Task: estimate the DFT-PBEsol result for CsKGaCl5 in #44 (remark: doubtful: the cell and its end members may not have kept one structure).
Answer: energy of mixing from Cs2GaCl5 and K2GaCl5 in the I4mm structure 6.599 meV/atom